| compound | symmetry | system | method | result |
|---|---|---|---|---|
| Ag2CsF6 | Aea2, #41 | - | r2SCAN | calculated energy band gap 0.05 eV |
| Li4O4Ti | Cmcm, #63 | - | TASK | calculated Eg^dir − Eg (TASK) 0.00 eV |
| KS4SiY | P21, #4 | - | r2SCAN | magnetization M 0.00 μB/atom |
| N2UZr | R-3m, #166 | - | r2SCAN | formation energy per atom -1.79 eV atom⁻¹ |
| CRu2V2 | P63/mmc, #194 | - | r2SCAN | magnetization M 0.22 μB/atom |
| K2O3Po | P31m, #157 | - | HSE06 | formation energy per atom -1.26 eV atom⁻¹ |
| OV | Cmcm, #63 | double counting: following, kelvin: 600 | PBEsol+DMFT at 600 K | relative DMFT spectral weight of the magnetic ions at the poorer gap edge (taken as 0 for no gap or a gap set by a wide band) 92 % |
| Ba2Bi | I4/mmm, #139 | - | r2SCAN | unsigned volume change on fluorine uptake, per atom taken up 11.9 Å^3 |
| As7Co4K3Mn4 | P4/mmm, #123 | - | r2SCAN | largest atom-resolved magnetic moment 3.83 Bohr magnetons; spontaneous magnetization 0.05 T; magnitude of the spin polarisation P at the Fermi energy 17 %; ferromagnetic stabilization energy relative to the lowest competing magnetic order -277.1 meV per magnetic atom |
| FO5RbRu2 | Cm, #8 | - | r2SCAN+rVV10 | crystallographic density Dx 4.46 g/cc; energy relative to competing phases 53 meV per atom; cohesive energy per atom 4.70 eV atom⁻¹ |
| CoO2Rb | I-42d, #122 | transition: Néel | r2SCAN linear response | mean-field T_N from linear-response exchange constants 1247 K; Weiss temperature from linear-response exchange parameters -1179 K; linear-response magnon bandwidth W 194 meV; spin-wave velocity (linear response) 59.4 km/s |
| Cl2I4K2Pt | I4/mmm, #139 | - | HSE06 | calculated energy band gap 1.19 eV |
| ullmannite-type NiSbSe | - | - | PBEsol+DMFT at 600 K with a fixed double counting, paramagnetic | DMFT gap in the paramagnetic phase 0.0 eV; effective mass enhancement from dynamical mean-field theory 1.3; Sommerfeld coefficient γ per formula unit from DMFT 4.3 mJ/(mol K²); largest single-axis instantaneous local moment from dynamical mean-field theory 1.02 Bohr magnetons; largest long-time local moment (z component, paramagnetic DMFT) 0.1 Bohr magnetons |
| NaNbSe2 | P63/mmc, #194 | - | r2SCAN | crystallographic density Dx 5.57 g/cc; cohesive energy per atom 4.34 eV atom⁻¹ |
| F6K2NbV | I4/m, #87 | - | PBE | average volume per atom 15.5 Å³ per atom |
| B4CeV | Cmmm, #65 | - | r2SCAN | formation energy per atom -0.71 eV atom⁻¹ |